DFT results

formula & space group & method & Zr 4d orbital occupancy per atom & normalized first moment of the occupied Zr 4d projected density of states about E$_{F}$ [eV] & Ti 3d orbital occupancy per atom & normalized first moment of the occupied Ti 3d projected density of states about E$_{F}$ [eV] & Pd 4d orbital occupancy per atom & normalized first moment of the occupied Pd 4d projected density of states about E$_{F}$ [eV] \\
\hline
Zr$_{2}$TiPd$_{4}$As$_{4}$ & Pm & DFT-r2SCAN & 3.1 & -2.93 & 2.8 & -2.18 & 9.2 & -3.70 \\